r2SCAN meta-GGA gives Ca9In2O12 [P1] a volume of 14.0 Å3/atom. r²SCAN+rVV10 gives Bi2S [P-3m1] a volume of 30.1 Å3/atom.